Calculated properties

Crystal  Space group  Case  Method  Remark  Formation energy [eV/atom]
LiYRhSb  F-43m, no. 216  -  DFT-r2SCAN  -  -0.93
Hf3Pd4Si4  Immm, no. 71  -  vdW-DF2  -  -0.52
In2AsBi  I-42d  -  DFT-PBEsol  -  -0.07
Co2WSi3  P-4m2, no. 115  -  MACE-MPA-0 (machine-learned potential)  -  -0.25
Hg4Zn3Te7  R3m, no. 160  R3m order with 14% unlike pairs  DFT-r2SCAN  -  -0.33
Cd3SnS3Se  P4/mmm  -  DFT-r2SCAN  -  -0.60
SnSb4Se7  P-3m1, no. 164  -  r2SCAN+rVV10  -  -0.30
CdBe4SSe4  R3m, no. 160  -  DFT-r2SCAN  -  -0.86
LaLuCu2Ni2  P-3m1  -  DFT-HSE06  doubtful: it includes the strain energy of another functional's geometry  -0.28
BiVF6  R-3, no. 148  -  DFT-r2SCAN  -  -2.90
LiNaBi2Ti4O12  Amm2, no. 38  -  LAK  doubtful: it includes the strain energy of another functional's geometry  -2.72
W6S3O  Amm2  -  rev-vdW-DF2  doubtful: it includes the strain energy of another functional's geometry  -0.26
Mg2Cd6S7Se  P3m1  -  DFT-r2SCAN  -  -1.00
Ni8Al2P  Immm, no. 71  -  DFT-r2SCAN  -  -0.42
Ir2Rh4Al3Sn3  Pmmm, no. 47  -  r2SCAN+SOC  doubtful: it includes the strain energy of another functional's geometry  -0.58
Y2HfZrZn12  P-6m2  -  OFR2  doubtful: it includes the strain energy of another functional's geometry  -0.28